Simulation summary

When FeTe (#67) ((001) biaxial strain, ε∥ = -2.4%) is calculated with rev-vdW-DF2, the density of electronic states g(E) within roughly 0.4 eV on either side of the Fermi level is 0.839 states/eV per atom and the largest local magnetic moment (spin contribution) is 1.728 μ_B. When unstrained FeTe (P4/nmm) is measured, the ordered moment is 2 μB (for Fe, approximate value, slight excess Fe, neutron diffraction).
We ran revPBE+D3 on an ultrathin sheet of Sb2Te3 (#166) (layer count 1) and found that its cleavage energy is 0.4 J m⁻².
We ran PBEsol+D3(BJ) on AlGaInN3(100) surface (#4) (film thickness 9.8 Å) and found that its electron affinity is 4.1 eV.
When Na5LiCl4Br2 (C2) is calculated with GGA-PBEsol, the electron effective mass m* is 0.37 m_0.